Computed values

Calculations on Gd replacing Ga in monoclinic GaAl₇N₈ [Cm] (atomically ordered alloy) with DFT (r2SCAN) yield a distance between Gd and its nearest neighbor N in the +1 charge state of 2.16 angstrom, a gadolinium displacement from the lattice site in the +1 charge state of 0.17 angstrom, a distance between Gd and its nearest neighbor N in the 0 charge state of 2.19 angstrom and a gadolinium displacement from the lattice site in the 0 charge state of 0.04 angstrom.